formula	case	method	remark	mean effective coordination number of Al	mean bond length of Al [Å]	mean Bader charge of Al [e]	shortest distance from Al to Al [Å]	shortest distance from Al to O vacancy [Å]	mean change in the bond vectors far from the dopants [Å]
vacuum-separated ZrO2 (001) slab containing 6 cation planes and constructed from the antipolar orthorhombic structure (space group Pbca)	indexed on a 10.1 × 5.3 × 5.1 Å cell, bare, doped with 2 Al for Zr and 1 O vacancy per 53 Å² cell, dopants in the outermost cation layer	r²SCAN+rVV10	not checked against measurements	4.3	1.828	2.49	3.77	2.51	0.02